According to r²SCAN, a (110)-oriented cubic ScPdAuZn surface [F-43m, No. 216] (9.0 Å film) has a surface energy σ of 1.19 J/m2.
According to HISS, a (001)-oriented orthorhombic Mn3Si surface [Pmmn, No. 59] (4.2 Å film) (remark: doubtful: it includes the strain energy of another functional's geometry) has a surface energy σ of 0.82 J/m2.
According to PET-OMat-S (machine-learned potential), a (11-20)-oriented hexagonal RuCoNi2 surface [P-6m2, No. 187] (3.8 Å film) has a surface energy σ of 2.47 J/m2.
At the r2SCAN+rVV10 level, a (010)-oriented orthorhombic Y2Ni2Ga surface [Immm, No. 71] (7.9 Å film) shows a surface energy σ of 1.60 J/m2.
At the r2SCAN+SOC level, a (10-10)-oriented trigonal La2Ir surface [P-3m1, No. 164] (3.6 Å film) shows a surface energy σ of 0.96 J/m2.
At the GGA-PBEsol level, a (100)-oriented monoclinic PdAu3In2 surface [C2/m, No. 12] (5.9 Å film) shows a surface energy σ of 1.05 J/m2.
According to PET-OMat-S (machine-learned potential), a (010)-oriented orthorhombic Mg3LaY2Ir3 surface [Amm2, No. 38] (12.5 Å film) has a surface energy σ of 1.11 J/m2.
At the HSE level, a (100)-oriented orthorhombic AgPSe surface [Pnma, No. 62] (6.1 Å film) (remark: doubtful: it includes the strain energy of another functional's geometry) shows a surface energy σ of 0.14 J/m2.
At the r2SCAN+SOC level, a (110)-oriented cubic RuPdAs surface [F-43m, No. 216] (8.1 Å film) (remark: doubtful: it includes the strain energy of another functional's geometry) shows a surface energy σ of 1.47 J/m2.
According to r2SCAN+D3(BJ)+SOC, the (010) surface of Ga2AlAs3 [Cc] (10.4 Å film) (remark: doubtful: it includes the strain energy of another functional's geometry) has a surface energy σ of 0.80 J/m2.
At the r2SCAN+SOC level, a (11-20)-oriented rhombohedral Cs4ZnAs2 surface [R-3m, No. 166] (15.4 Å film) (remark: doubtful: it includes the strain energy of another functional's geometry) shows a surface energy σ of 0.24 J/m2.
At the vdW-DF2 level, a (110)-oriented orthorhombic YSc2Cu surface [Cmcm, No. 63] (8.5 Å film) (remark: doubtful: it includes the strain energy of another functional's geometry) shows a surface energy σ of 1.31 J/m2.
According to LDA, a (11-20)-oriented trigonal SrMg2F6 surface [P-31m, No. 162] (10.5 Å film) (remark: doubtful: it includes the strain energy of another functional's geometry) has a surface energy σ of 0.97 J/m2.
At the GGA-PBEsol level, a (110)-oriented tetragonal Ta3Mn surface [P4/mmm, No. 123] (8.8 Å film) shows a surface energy σ of 2.84 J/m2.
At the r²SCAN level, the (11-20) surface of Zn2STe [R3m] (8.1 Å film) shows a surface energy σ of 0.26 J/m2.
At the HSE12 level, the (11-20) surface of SnGe4Se2Te3 [R3m] (8.3 Å film) (remark: doubtful: it includes the strain energy of another functional's geometry) shows a surface energy σ of 0.17 J/m2.
According to GGA-PBEsol, the (100) surface of CeOs2Si2 [I4/mmm] (4.2 Å film) has a surface energy σ of 2.34 J/m2.
At the HSE level, a (100)-oriented orthorhombic Mg2ZnSSe2 surface [Cmc2_1, No. 36] (18.5 Å film) shows a surface energy σ of 0.48 J/m2.
According to SevenNet-l3i5 (machine-learned potential), a (100)-oriented orthorhombic AgCuF3 surface [Pnma, No. 62] (5.5 Å film) has a surface energy σ of 0.15 J/m2.
At the r²SCAN level, a (001)-oriented monoclinic Na6MgSn2 surface [C2/m, No. 12] (9.2 Å film) shows a surface energy σ of 0.26 J/m2.
According to PBEsol+SOC, a (110)-oriented B1 NpS surface (9.6 Å film) has a surface energy σ of 1.60 J/m2.
At the AM05 level, a (100)-oriented tetragonal SrMgZnGe2 surface [I-4m2, No. 119] (4.4 Å film) (remark: doubtful: it includes the strain energy of another functional's geometry) shows a surface energy σ of 0.92 J/m2.
According to GGA-PBEsol, a (001)-oriented tetragonal Pt8Sn surface [I4/mmm, No. 139] (5.9 Å film) has a surface energy σ of 1.98 J/m2.
According to GGA-PBEsol, a (010)-oriented orthorhombic TaVGe surface [Pnma, No. 62] (3.4 Å film) has a surface energy σ of 2.62 J/m2.